DFT results

GeMg2N4Si (I-4) was studied in r2SCAN, where its crystal density equals 3.836 g/cm^3, its avg. NN distance r_NN equals 1.850 angstrom, its unit-cell parameter a equals 4.633 angstrom, its unit cell dimension c equals 8.285 angstrom and its mean distance d_avg of the 4 nearest atoms from the Mg site equals 2.085 angstrom.

Within PET-OMat-S (machine-learned potential), CuNi2Pb (Pmmn) is found to have a ΔE_f of 0.16 eV per atom.

Ba2CuIn4Ir (Amm2) was studied in PET-MAD-S 1.6 (machine-learned potential) (remark: without LO-TO splitting), where its highest phonon wavenumber at q = 0 (without LO–TO splitting) equals 155 cm-1.

IrRh5Ti2 (I4/mmm) was studied in LAK, where its calculated energy gap equals 0.00 eV.

Within WC, Co3Cu7 (C2/m) is found to have a magnetic moment of 0.45 μB per atom.

EuO6SrTi2 (I-42m) ((001) in-plane biaxial strain of +1.5%) was studied in PBEsol, where its DOS within ~0.2 eV of E_F equals 1.097 states/eV per atom, its spin polarisation of the electronic states near the Fermi level equals 87.29 %, its highest spin moment of any atom equals 6.440 μ_B, its strain energy equals 4.908 meV atom⁻¹ and its half-trace of the in-plane stress tensor (compression negative) equals 4.704 GPa.

Within rev-vdW-DF2, Mo3S5Te (P3m1) is found to have a ΔE_f of -0.65 eV per atom.

Within r2SCAN, Cu2O3Sr (Cmmm) (uniaxial strain ε = -3% along [001]) is found to have a longest Cu bond length in the first coordination shell of 1.970 angstrom and a mean transverse normal strain of 0.276 %.

C2GaNb4P (P-6m2) (pressurized to 1.5 GPa) was studied in AM05, where its calculated energy gap equals 0.00 eV.

Within HSE06, C4MoV5 (P4/m) (remark: without LO-TO splitting) is found to have a highest phonon wavenumber at q = 0 (without LO–TO splitting) of 645 cm-1.

Pb8S5Se3 (Cm) (Cm ordering, 42% unlike pairs) was studied in HSE06, where its calculated lowest direct bandgap equals 0.855 eV.

AlAs2In7Sb6 (Pm) (at the lattice parameters of Ga7AlAs2Sb6) was studied in HSE06 (remark: doubtful: the cells may differ in a second way, such as a distortion that only some of them made, so their differences needn't come from the stated change), where its calculated lowest direct bandgap equals 0.769 eV.